Compound & System & Method & Remark & Result \\
\hline
perovskite SrTiO₃ with 1 Sr replaced by Cd in a supercell of 8 formula units & cell and ions fully relaxed at 0 GPa, C2 & r2SCAN+rVV10 & not checked against measurements & effective coordination number of Cd 7.8; largest displacement of Cd from its ideal site 0.07 Å; mean bond length of Ti 1.953 Å; shortest bond of Ti 1.889 Å; effective coordination number of Ti 5.9; largest displacement of Ti from its ideal site 0.08 Å \\
single Mo adatom on Co(0001) with 0.25 ML Al substituted into the top layer & - & RPBE & not checked against measurements; the added element's arrangement is assumed & barrier for exchange with a surface atom 1.408 eV \\